First-principles data

| Compound | Space group | Case | Theory | Remark | Diffusion barrier of iodine vacancies along the easiest route [eV] |
|---|---|---|---|---|---|
| Pb2AuI7 | P-1 | - | r²SCAN+rVV10 (on a learned potential's structures, which DFT didn't relax again where its forces were small, with any size correction from that potential's own relaxations) | - | 0.507 |
| Pb2InI5 | I4/mcm | - | r²SCAN+rVV10 (on a learned potential's structures, which DFT didn't relax again where its forces were small, with any size correction from that potential's own relaxations) | - | 0.316 |
| I3LiPb | P21/m | - | r²SCAN+rVV10 (on a learned potential's structures, which DFT didn't relax again where its forces were small, with any size correction from that potential's own relaxations) | here with no correction for the supercell's size | 0.19 |
| Ge2I6Pb | R-3 | ion: I, by: vacancy, directions: 1 | r²SCAN+rVV10 (on a learned potential's structures, which DFT didn't relax again where its forces were small, with any size correction from that potential's own relaxations) | - | 0.73 |